{"formula": "Co13Ir2", "sg": "P-1", "xc": "DFT-r2SCAN", "largest atomic magnetic moment [Bohr magnetons]": 2.02, "μ_0M_s [T]": 1.78, "unsigned degree of spin polarisation at EF [%]": 60, "ferromagnetic stabilization energy relative to the lowest competing magnetic order [meV per magnetic atom]": 55}
{"formula": "(211)-oriented Ta6Cu8Be15 surface", "sg": "Fm-3m, no. 225", "xc": "DFT-r2SCAN", "surface energy per unit area [J/m^2]": 2.88}
{"formula": "ordered Mg0.4Cd0.6Te0.2S0.8", "sg": "I-4m2, no. 119", "xc": "GLLB-SC", "calculated GLLB-SC band gap [eV]": 1.86}
{"formula": "(101)-oriented MnCoB3 surface", "sg": "Cmcm, no. 63", "xc": "DFT-r2SCAN", "work function φ [eV]": 4.90}